DFT results

Sr₃SO₆, nanosheet / GGA-PBEsol / valence band maximum below the vacuum level 4.23 eV